Within r2SCAN, the Ti atom adsorbed on Si-terminated C49-TiSi₂(010) (bulk-truncated surface, most stable termination) (remark: not checked against measurements; its lowest form is Si vacancy plus Ti on Si's site plus 2 × Si adatom; a lower path may exist; this ideal face wouldn't be stable in equilibrium) is found to have a Vineyard attempt frequency along [100] of 16 THz and a modulus of the imaginary normal-mode frequency at the saddle-point configuration, jump along [100] of 1.1 THz.
Within r2SCAN, the Ni adatom on Al/Ni-terminated D513 Ni2Al3(01-11) (bulk-truncated surface, most stable termination) (remark: not checked against measurements; a lower form of the defect may exist; uses lower magnetic states in which it wasn't relaxed; this ideal face wouldn't be stable in equilibrium) is found to have an attempt frequency ν_0 (Vineyard) across [100] of 17 THz and a size of the imaginary frequency along the reaction coordinate at the transition state, jump across [100] of 2.7 THz.
the Al adatom on Au-terminated fluorite AuAl2(100) (bulk-truncated surface, most stable termination) was studied in r2SCAN (remark: not checked against measurements; its lowest form is 2 × Al vacancy plus 3 × Al adatom; may not be converged with the cell's size; this ideal face wouldn't be stable in equilibrium), where its ν_HTST equals 2.0 THz and its magnitude of the imaginary frequency at the transition state equals 2.7 THz.
Within r2SCAN, W adatom on W(110) (bcc) (without surface reconstruction) (remark: not checked against measurements) is found to have a Vineyard attempt frequency along [001] of 2.8 THz and a modulus of the imaginary normal-mode frequency at the saddle-point configuration, jump along [001] of 2.1 THz.
Within r2SCAN, the Si adatom on the terminating Si layer of B20-structured RhSi(111) (bulk-truncated surface, most stable termination) (remark: not checked against measurements; this ideal face wouldn't be stable in equilibrium) is found to have a ν_HTST of 6.0 THz and a magnitude of the imaginary frequency at the transition state of 3.5 THz.
Within r2SCAN, an adsorbed zirconium atom on the Al/Zr-terminated (100) facet of Zr₃Al in the cubic L1_2 phase (surface atoms displaced to the lowest-energy structure found in the as-cut cell) (remark: not checked against measurements; its lowest form is Zr on Al's site plus Al adatom; may include the magnetism of the slab's underside; uses lower magnetic states in which it wasn't relaxed) is found to have a ν_HTST of 7.5 THz and a magnitude of the imaginary frequency at the transition state of 1.9 THz.
Within r2SCAN, a single nickel atom adsorbed on the Al/Ni-terminated (110) face of NiAl in the CsCl structure (without surface reconstruction) (remark: not checked against measurements; uses lower magnetic states in which it wasn't relaxed) is found to have an attempt frequency ν_0 (Vineyard) across [001] of 8.3 THz and a size of the imaginary frequency along the reaction coordinate at the transition state, jump across [001] of 2.6 THz.
surface V_Al on Ru₂Al₃(112) (Os₂Al₃ prototype, Al/Ru termination) (bulk-truncated surface, most stable termination) was studied in r2SCAN (remark: not checked against measurements; this ideal face wouldn't be stable in equilibrium; uses lower magnetic states in which it wasn't relaxed), where its attempt frequency ν_0 (Vineyard) across [1̄10] equals 260 THz and its size of the imaginary frequency along the reaction coordinate at the transition state, jump across [1̄10] equals 3.1 THz.
The Al self-interstitial in hexagonal IrAl₃ in P6₃/mmc, no. 194 was studied in r2SCAN (remark: not checked against measurements; may depend on the cell's size; may not be converged with the cell's size; uses lower magnetic states in which it wasn't relaxed; the crystal distorts easily, so it may depend on the cell; an unusually large prefactor, for which the harmonic approximation is untested), where its Vineyard attempt frequency along c equals 410000 THz.
the Rh adatom on the Al-terminated RhAl(210) surface (CsCl structure) (bulk-truncated surface, most stable termination) was studied in r2SCAN (remark: not checked against measurements; a lower path may exist; uses lower magnetic states in which it wasn't relaxed), where its attempt frequency ν_0 (Vineyard) across [001] equals 26 THz and its size of the imaginary frequency along the reaction coordinate at the transition state, jump across [001] equals 1.9 THz.
Within r2SCAN, the Nb adatom on Al/Nb-terminated D022 Al3Nb(112) (without surface reconstruction) (remark: not checked against measurements; its lowest form is Nb on Al's site plus Al adatom; a lower path may exist; uses lower magnetic states in which it wasn't relaxed) is found to have an attempt frequency ν_0 (Vineyard) across [111̄] of 1.6 THz and a size of the imaginary frequency along the reaction coordinate at the transition state, jump across [111̄] of 1.8 THz.
the Ir vacancy on Si-terminated MnP-type IrSi(011) (ideal cut, lowest-energy termination) was studied in r2SCAN (remark: not checked against measurements; the perfect crystal would probably distort at 0 K; a lower path may exist; the crystal distorts easily, so it may depend on the cell), where its attempt frequency ν_0 (Vineyard) across [100] equals 380 THz and its size of the imaginary frequency along the reaction coordinate at the transition state, jump across [100] equals 2.5 THz.
the Si vacancy on Mo/Si-terminated A15 Mo3Si(211) (bulk-truncated surface, most stable termination) was studied in r2SCAN (remark: not checked against measurements; a lower path may exist; this ideal face wouldn't be stable in equilibrium), where its attempt frequency ν_0 (Vineyard) across [011̄] equals 26 THz and its size of the imaginary frequency along the reaction coordinate at the transition state, jump across [011̄] equals 3.3 THz.
Within r2SCAN, Al_ad on Al-terminated OsAl(100) (CsCl type) (bulk-truncated surface, most stable termination) (remark: not checked against measurements; uses lower magnetic states in which it wasn't relaxed) is found to have a ν_HTST of 0.70 THz and a magnitude of the imaginary frequency at the transition state of 1.5 THz.
Within r2SCAN, the Ti vacancy on the Si/Ti-terminated (001) surface of FeB-type TiSi (bulk-truncated surface, most stable termination) (remark: not checked against measurements; a lower path may exist; may include the magnetism of the slab's underside; uses lower magnetic states in which it wasn't relaxed; this ideal face wouldn't be stable in equilibrium) is found to have an attempt frequency ν_0 (Vineyard) across [010] of 1000 THz and a size of the imaginary frequency along the reaction coordinate at the transition state, jump across [010] of 3.4 THz.
the Al adatom on Al-terminated L12 Al3Lu(110) (bulk-truncated surface, most stable termination) was studied in r2SCAN (remark: not checked against measurements; this ideal face wouldn't be stable in equilibrium), where its attempt frequency ν_0 (Vineyard) across [001] equals 38 THz and its size of the imaginary frequency along the reaction coordinate at the transition state, jump across [001] equals 1.7 THz.